Computed values

With r2SCAN+rVV10+SOC, we obtain for Fr2HgF2Cl2 (I4/mmm, #139) a CBM effective mass of 0.52 m_e.

Calculations on FrAg2CuS2 (C2/m) with PBEsol yield a CBM effective mass of 0.44 m_e.

Calculations on Cu4LaSb3O4S2Se2 (I4mm, #107) with r2SCAN yield a CBM effective mass of 0.21 m_e.

Calculations on KRhTe2 (R3m) with MVS yield a CBM effective mass of 0.29 m_e.

Calculations on Na2Li2MgZnTe4 (Cm, #8) with MVS yield a CBM effective mass of 0.26 m_e.

Calculations on Mg2Cd2S3Te (R3m, #160) with r2SCAN yield a CBM effective mass of 0.21 m_e.

Calculations on Cs2SO3 (P-3m1) with PBEsol yield a CBM effective mass of 1.06 m_e.

With r2SCAN, we obtain for Rb4KI5 (I4/mmm, #139) a CBM effective mass of 0.35 m_e.

With r2SCAN, we obtain for K2H2SeS (P1, #1) a CBM effective mass of 0.49 m_e.

With rev-vdW-DF2, we obtain for an isolated sheet of Sn2S3Se (Cm, #8) (1 layer) (remark: doubtful) a CBM effective mass of 0.36 m_e.

With HISS, we obtain for V4O2HF7 (P1) a CBM effective mass of 4.13 m_e.

Calculations on LiNbFeSn (F-43m, #216) with r2SCAN yield a CBM effective mass of 0.43 m_e.

With optB88-vdW, we obtain for a sheet of RhTeCl (C2/m) (1 layer) a CBM effective mass of 0.43 m_e.

Calculations on MgAl2SnAs4 (I-42m, #121) with PBEsol yield a CBM effective mass of 0.09 m_e.

With r2SCAN+D3(BJ)-ATM, we obtain for SrMg5P4 (P-3m1) a CBM effective mass of 0.46 m_e.

With r2SCAN+D3(BJ), we obtain for CuP2BiSe6 (R-3, #148) a CBM effective mass of 0.21 m_e.

With HSEsol, we obtain for Ca4Zn2N2BiSb (Pm, #6) a CBM effective mass of 0.67 m_e.

With r2SCAN, we obtain for Be2Zn3SSe4 (Cm) a CBM effective mass of 0.19 m_e.

Calculations on CsRbPdSe2 (Imm2) with TM yield a CBM effective mass of 0.75 m_e.

With r2SCAN, we obtain for B8P6SbAs (Amm2, #38) a CBM effective mass of 0.30 m_e.

With rev-vdW-DF2, we obtain for an isolated sheet of In2Ga2SSe3 (Pm, #6) (1 layer) a CBM effective mass of 0.19 m_e.

With r2SCAN+SOC, we obtain for KTl2Br3 (Immm, #71) (remark: doubtful) a CBM effective mass of 0.67 m_e.

Calculations on a sheet of HRhS2 (Pmn21) (2 layers) with r2SCAN+D3(BJ) (remark: doubtful) yield a CBM effective mass of 0.25 m_e.

With r2SCAN+D4, we obtain for an isolated sheet of Te2Se (P6_3mc, #186) (2 layers) a CBM effective mass of 0.10 m_e.

Calculations on YLuSb2O8 (C2, #5) with PBEsol yield a CBM effective mass of 0.36 m_e.

With HISS, we obtain for an isolated sheet of o-SiP2 (Pnma, #62) (3 layers) (remark: doubtful) a CBM effective mass of 0.45 m_e.

With r2SCAN, we obtain for Ge4SeTe3 (P2/c) a CBM effective mass of 0.08 m_e.

With GLLB-SC, we obtain for an isolated sheet of LiZnCl3 (Cmc2_1, #36) (3 layers) a CBM effective mass of 0.50 m_e.

Calculations on an isolated sheet of Nb2Mo2O11 (R-3m, #166) (1 layer) with MS2 yield a CBM effective mass of 0.59 m_e.

With LDA, we obtain for an isolated sheet of W2S3Te (P2/m, #10) (1 layer) a CBM effective mass of 0.45 m_e.

Calculations on CsRb4Br5 (I4/mmm, #139) with PBEsol yield a CBM effective mass of 0.37 m_e.

With MS-PBEl, we obtain for B5PAs3Sb (R3m, #160) a CBM effective mass of 0.31 m_e.